Computed values

Calculations on Zr2TaTiSi8 (space group C222) with DFT (LDA) (remark: doubtful: it includes the strain energy of another functional's geometry) yield an energy of mixing from ZrTiSi4 and ZrTaSi4 in the F222 structure of -5.897 meV/atom.